Within r²SCAN+D4, BiCdO2Cl (P21/m) is found to have a static permittivity of 15.